## rubidium manganese indium bromide Rb3MnIn3Br8 [R-3m, rhombohedral]
HSE06 results
calculated least direct gap: 3.67 eV

## Ba3TiNb4O15 [P4bm]
HSE06 results
calculated least direct gap: 4.21 eV
calculated band gap with spin-orbit coupling: 3.83 eV

## potassium strontium iodide K2Sr3I8 [C2/m, monoclinic]
HSE06 results
calculated least direct gap: 5.12 eV
calculated band gap with spin-orbit coupling: 4.79 eV
calculated least direct gap with spin-orbit coupling: 4.82 eV

## Rb6SnCl8 [R-3]
HSE06 results
calculated least direct gap: 4.77 eV
calculated band gap with spin-orbit coupling: 4.58 eV
calculated least direct gap with spin-orbit coupling: 4.64 eV

## sodium magnesium titanium fluoride NaMg2TiF8 [Cmmm, orthorhombic]
HSE06 results
calculated least direct gap: 3.35 eV

## lanthanum silver cadmium fluoride LaAgCdF6 [P42nm, tetragonal]
r²SCAN results
calculated least direct gap: 2.80 eV

## SrFeCmHfO6 [F-43m, cubic]
HSE06 results
calculated least direct gap: 3.74 eV
calculated band gap with spin-orbit coupling: 3.46 eV

## Cu6MoO8 [Pm-3]
HSE06 results
calculated least direct gap: 2.77 eV

## Fe2GeS4 [Pnma]
r²SCAN results
calculated least direct gap: 0.41 eV
lab value: band gap = 1.36 eV (direct)

## AsPSe3 [Ima2, orthorhombic]
HSE06 results
calculated least direct gap: 2.19 eV
calculated band gap with spin-orbit coupling: 1.91 eV

## beta-Ca2SiO4 [P21/c, monoclinic]
GW (G0W0@r2SCAN) results
calculated least direct gap: 7.85 eV
quasiparticle weight at valence top: 0.79
quasiparticle weight at conduction bottom: 0.86

## Sr4BiNTe [Cmcm, orthorhombic]
HSE06 results
calculated least direct gap: 1.39 eV
calculated band gap with spin-orbit coupling: 0.81 eV
calculated least direct gap with spin-orbit coupling: 1.18 eV